crystal; space group; method; result
Mg6RhIr; Pmm2; DFT-r2SCAN; "elastic stiffness constant C11 171 GPa; elastic stiffness constant C12 43.6 GPa; elastic stiffness constant C13 54.9 GPa; elastic stiffness constant C22 134 GPa; elastic stiffness constant C23 66.9 GPa; elastic stiffness constant C33 110 GPa"
TlMnF4·H2O; C2/c; r²SCAN+U; elastic stiffness constant C46 -0.4 GPa
PbZn4SiTeO10; Pnma; DFT-r2SCAN; "elastic stiffness constant C44 47.7 GPa; elastic stiffness constant C55 51.4 GPa; elastic stiffness constant C66 51.4 GPa"
LaMgPd4Ga2; R-3m; DFT-r2SCAN; "elastic stiffness constant C11 169 GPa; elastic stiffness constant C12 101 GPa; elastic stiffness constant C13 75.2 GPa; elastic stiffness constant C33 139 GPa; elastic stiffness constant C44 24.7 GPa; elastic stiffness constant C14 -9.1 GPa"
Sr2CaF6; Immm; DFT-r2SCAN; "elastic stiffness constant C44 33.1 GPa; elastic stiffness constant C55 44.6 GPa; elastic stiffness constant C66 30.2 GPa"
CaScRh4; F-43m; DFT-r2SCAN; "elastic stiffness constant C11 226 GPa; elastic stiffness constant C12 130 GPa; elastic stiffness constant C44 76.6 GPa"
Sc2Co3Ge; P6_3/mmc; DFT-r2SCAN; "elastic stiffness constant C11 259 GPa; elastic stiffness constant C12 89.6 GPa; elastic stiffness constant C13 68.0 GPa; elastic stiffness constant C33 221 GPa; elastic stiffness constant C44 54.6 GPa"
RuPdPt4; P4/mmm; DFT-r2SCAN; "elastic stiffness constant C11 422 GPa; elastic stiffness constant C12 171 GPa; elastic stiffness constant C13 213 GPa; elastic stiffness constant C33 351 GPa; elastic stiffness constant C44 96.5 GPa; elastic stiffness constant C66 83.2 GPa"